Simulation summary

Crystal; Symmetry; Functional; Result
Gd2Re3Si5; P4/mnc, no. 128; r²SCAN; "average Bader volume of Gd 16.4 Å³; average Bader volume of Re 19.5 Å³; average Bader volume of Si 15.1 Å³"
Co2ZnAl; Fm-3m; r²SCAN; "average Bader volume of Co 14.7 Å³; average Bader volume of Zn 11.0 Å³; average Bader volume of Al 5.6 Å³"
TiNb2O7; Cm; r²SCAN; "average Bader volume of Ti 7.1 Å³; average Bader volume of Nb 9.4 Å³; average Bader volume of O 14.9 Å³"
Fe4Ni; Fmmm, no. 69; r²SCAN; "average Bader volume of Fe 11.5 Å³; average Bader volume of Ni 11.7 Å³"